Within GGA-PBEsol, tetragonal EuMnCoAs2(100) (I-4m2) (d_slab = 7.9 Å) is found to have a mean nearest-neighbour (NN) spacing of 2.417 Å, a slab thickness d between the centres of the outermost atoms of 6.511 Å and a closest atom–atom distance of 2.229 Å.
Within RPBE, a (110) film of NbC (about 13 Å thick) is found to have a computed band-gap energy of 0.00 eV.
hexagonal LiBaP (P-62m) was studied in GGA-PBEsol, where its cell length a equals 7.553 Å and its unit cell dimension c equals 4.522 Å.
Within PBE0, As substituting for N (site 1 of 6) in In5AlN6 (P3m1) (1 in 18) is found to have a computed maximum bandgap in the neighbourhood of the Fermi energy of 1.225 eV and a computed energy separation between the highest filled and lowest empty states of 1.225 eV.
ZrNb3 (Cmmm) was studied in GGA-PBEsol, where its V/N equals 18.5 Å3/atom.
Within r2SCAN+rVV10, Ga substituting for Si (12-fold site) in TaTi5C4Si2 (P3m1) (16.7% Ga) is found to have a density of states within about 0.4 eV of the Fermi energy of 0.297 states/eV per atom.
Within revPBE, a Hf atom occupying an In lattice site (Hf_In) (site 1 of 2) in monoclinic ordered In0.5Al0.5Sb (Cm) (25% Hf substitution) (remark: doubtful: the moment doesn't fit the electron count, so bands are partly filled on this k-mesh) is found to have a net spin magnetic moment per cell of 0.759 μ_B and a highest spin magnetic moment among all atomic sites of 0.321 μ_B.
The neutral Sb vacancy (V_Sb) in tetragonal TaFeSb (I-4m2) ((001) biaxial strain ε = -0.5% (indexed on the ordered crystal's axes), 24 atoms per cell) was studied in GGA-PBEsol, where its avg. 1NN radial relaxation around the defect (+ outward, − inward) equals -0.003 Å and its maximum displacement of a host atom from its unrelaxed position equals 0.030 Å.
Within GGA-PBEsol, orthorhombic InGaAlAs3(010) (Imm2) (d_slab = 4.2 Å) (remark: doubtful: it includes the strain energy of another functional's geometry) is found to have a specific surface energy of 0.55 J/m².
Substitutional Ti (Ti_Zr) in alpha-zirconium (P63/mmc) (sublattice concentration 1/36) was studied in GGA-PBEsol, where its density of states within about 0.4 eV of the Fermi energy equals 1.181 states/eV per atom.
wurtzite boron phosphide(10-10) (P63mc) (d_slab = 5.5 Å) was studied in GGA-PBE, where its valence band maximum below the vacuum level equals 5.58 eV.
orthorhombic ordered LaCl1.5I1.5 (Amm2) was studied in HSE06 hybrid DFT, where its computed maximum bandgap in the neighbourhood of the Fermi energy equals 3.232 eV and its computed energy separation between the highest filled and lowest empty states equals 3.232 eV.
Within GGA-PBE, an ultrathin sheet of monoclinic ordered W0.5Mo0.5Te2 (Cm) (1-layer) is found to have a valence band maximum below the vacuum level of 4.76 eV.
Within r2SCAN meta-GGA, B2 LaZn is found to have a density of states within about 0.4 eV of the Fermi energy of 0.936 states/eV per atom.
Within SevenNet-l3i5 (machine-learned potential), Th2S3-type titanium sesquioxide(001) (d_slab = 8.2 Å) is found to have a specific surface energy of 1.45 J/m².
An Au atom occupying a Zn lattice site (Au_Zn) (site 2 of 2) in monoclinic ordered ZnIn0.5Al1.5O4 (Cm) (sublattice concentration 1/4) was studied in PW91+U, where its net spin magnetic moment per cell equals 1 μ_B and its highest spin magnetic moment among all atomic sites equals 0.353 μ_B.